First-principles data

Crystal  System  Functional  Shortest bond from adsorbate Cl to surface Cu [Å]
Cl2 adsorbed on bare Cu(111)  coverage 1.14 per nm², reacted: split into 2 × Cl (on Cu), 1 Cl-Cl bond opened  r2SCAN+rVV10  2.35